First-principles data

O at the Σ9 (221)[1-10] symmetric tilt grain boundary in bcc Mo, 1.12 solutes per nm² of boundary by PBEsol (remark: the same calculation in r2SCAN missed its lab check) -> segregation energy at the most stable site, relative to the most stable site in bulk Mo (negative = bound) -2.80 eV